Simulation summary

2×1-reconstructed Si(100) with NH2 and H sharing each dimer and no alternation of the NH2 side along the row, reaction N-H* + MoO2Cl2 → N-MoO2Cl* + HCl (first ligand exchange), lateral cell area of 1.18 nm² by HSE06-D3(BJ)//r²SCAN+rVV10 with a ωB97M-V cluster correction (remark: not checked against measurements) → reactant adsorption energy (negative if bound) -1.35 eV, energy of the separated products relative to the separated reactants -0.19 eV, E(adsorbed products) − E(separated reactants), before desorption -0.98 eV, desorption energy E_des (gaseous product) 0.79 eV